Calculated properties

Task: estimate the HSEsol result for the Zr_Mg defect (4-fold site) in orthorhombic magnesium orthosilicate (Mg2SiO4) [#36] (1-in-12 replacement).
Answer: theoretical widest DOS gap near the Fermi level E_F 5.328 eV, theoretical HOMO-LUMO energy gap ΔE_HL 0.801 eV, net spin magnetization integrated over the cell 2 μB and highest spin moment of any atom 0.905 μB
As measured, undoped Mg2SiO4 (forsterite, Pnma) has a band gap of 8.8 eV (298 K, approximate value).

Task: estimate the optB88-vdW result for In8N3As5 [I-4m2].
Answer: DOS near E_F (about ±0.4 eV) 0.239 states/eV per atom